First-principles data

At the ωB97M-V//PBE0-D3(BJ) level, the gas-phase reaction ZrMe3 → ZrMe2 + Me (remark: not checked against measurements; spin-contaminated; a ground state's spin is unsure) shows a bond dissociation enthalpy (BDE) at 298 K of 313.3 kJ mol⁻¹, a Gibbs free energy change of the reaction at 298 K and 1 bar of 273 kJ mol⁻¹, a Gibbs free energy change of the reaction at 500 K and 1 bar of 245 kJ mol⁻¹ and a Gibbs free energy change of the reaction at 700 K and 1 bar of 217 kJ mol⁻¹. According to r2SCAN+rVV10//rev-vdW-DF2, the reaction cyclo[CCH(O)CHCH2CHCH]* + O* → cyclo[CCH(O)CHCHCHCH]* + OH* on Ir(211) (remark: not checked against measurements) has a reaction energy relative to isolated adsorbed species, without coadsorbate interactions of -0.06 eV. According to r2SCAN+rVV10, the reaction OH(surface) + 1/2 F2(g) → F(surface) + 1/2 O2(g) + 1/2 H2(g) on fully Si–OH terminated 4H-SiC(0001) (one OH per top Si) after F replaces 1.0 × 10¹⁴ OH per cm² (A = 0.98 nm² per surface cell) (remark: this method missed its lab check on metals; on the hexagonally stacked one of this polytype's two terraces; the starting surface has a lower form) has an average ΔE of reaction over the coverage range from zero to the present coverage of -0.51 eV. At the harmonic transition-state theory on optB88-vdW//rev-vdW-DF2 level, the reaction Ni(CH2CHCH2)* → Ni(CH2CHCH)* + H* on Al/Ni-terminated NiAl(110) precovered with 12.8 Al per nm² (0.94 nm² cell) (remark: the same calculation in rev-vdW-DF2 missed its lab check on clean surfaces' barriers; the barrier may be too high, as the path starts above the reactants' lowest state; the surface itself rearranges; the barrier may be too low, as DFT didn't follow the whole path) shows a log10 of the forward rate coefficient in s⁻¹ at 200 °C of -7.5, a log10 of the forward rate coefficient in s⁻¹ at 300 °C of -4.1, a log10 of the forward rate coefficient in s⁻¹ at 400 °C of -1.7 and a base-10 logarithm of the per-site reverse rate constant in s⁻¹ at 300 °C and unit coverages of 2.4.